Calculated properties

LaIrAsO (P4/nmm) was studied in DFT (LDA), where its ΔEf equals -2.0 eV per atom.
CrRu2 (I4/mmm) was studied in DFT (r2SCAN), where its ΔEf equals 0.2 eV per atom.
Within DFT (LDA), tetragonal O4SiZr (I-4m2) (remark: doubtful: it includes the strain energy of another functional's geometry) is found to have a ΔEf of -3.3 eV per atom. Experimentally, O4SiZr (zircon, I41/amd) has a formation enthalpy of -2033.4 kJ/mol.
Within PET-MAD-S 1.6 (machine-learned potential), rhombohedral ordered Sn0.5Ge2.5Nb2 (R3m) is found to have a ΔEf of 0.1 eV per atom.
Within rev-vdW-DF2, TaIr (P4/mmm) is found to have a ΔEf of -0.6 eV per atom.
orthorhombic intermetallic Mo4IrPt3 (Amm2) was studied in DFT (LDA) (remark: doubtful: it includes the strain energy of another functional's geometry), where its ΔEf equals -0.4 eV per atom.
Within hybrid DFT (HSE06), NiAl4 (R-3m) is found to have a ΔEf of -0.2 eV per atom.
cubic gold silicide (Au2Si) (Fm-3m) was studied in DFT (r2SCAN), where its ΔEf equals 0.0 eV per atom.